{"formula": "FeNiPdPt", "sg": "#25", "case": "-2.4% biaxial strain in the (100) plane", "xc": "EAM (force field)", "energy relative to the unstrained cell [meV/atom]": 8.553, "mean in-plane stress, positive in tension [GPa]": -4.680}
{"formula": "Co7Mo3NbW2", "sg": "#160", "xc": "PBEsol+DMFT", "largest lasting moment of a d shell in the paramagnet [μB]": 0.498, "largest instantaneous moment of a d shell [μB]": 1.790, "mass enhancement of the quasiparticles": 1.401}
{"formula": "MoS8V2", "sg": "#35", "case": "at 1.5 GPa", "xc": "r²SCAN+D3(BJ)", "longest distance from S to its first shell of neighbours [Å]": 2.377, "change in volume [%]": -5.687}
{"formula": "HfN2Zr", "sg": "#187", "case": "started as P-6m2", "xc": "DFT (PBEsol)", "formation energy [eV per atom]": -1.9}